Calculated properties

Calculations on Al3Hf (I4/mmm, tetragonal) (D0_22 structure) with PBEsol + defect scattering theory (remark: not checked against measurements; spin-orbit coupling would change it) yield an off-stoichiometry residual resistivity coefficient per at.% Hf excess, for Hf atoms occupying 2b Al sites at low defect concentration of 8.28 μΩ·cm.
With r2SCAN + defect scattering theory, we obtain for HfSi2 (hafnium disilicide) (Cmcm, orthorhombic) (remark: not checked against measurements; may not be converged with the cell's size) a ρ0 per at.% excess Hf (dilute limit, Si vacancy, Wyckoff position 4c, nearest neighbour Si at 2.39 Å) of 92.7 μΩ·cm.
With r2SCAN + defect scattering theory, we obtain for HfAl (Cmcm) (remark: not checked against measurements) a dilute-limit residual resistivity increase per at.% of excess Hf, off-stoichiometry accommodated by Hf antisites on the Al sublattice of 32.7 μΩ·cm and a dilute-limit residual resistivity increase per at.% of excess Al, off-stoichiometry accommodated by Al antisites on the Hf sublattice of 29.7 μΩ·cm.